At the LAK ΔSCF on r²SCAN geometries level, a Zr atom (bonded to 8 O at 2.10 to 2.53 Å; 3.2 Å from the defect's centre; 3.0 Å into the monoclinic ZrO2(010) from the electrode's outer plane) at H on O's site (2.0 Å into the monoclinic ZrO2(010) from the electrode's outer plane) in a stack of monoclinic ZrO2(010) between TiN(001) electrodes with 5.5 more O per nm² (remark: atoms' shifts narrowly missed their lab check; one small model of the interface; includes a wider rearrangement of the stack; atoms move off their sites; a final state screened by an electron from the metal, up to 1 eV under the poorly screened one; the oxide's binding energies are probably too high) shows a Zr 3d BE shift vs. ZrF4(g) (solid from EF, gas from E_vac) of -8.69 eV.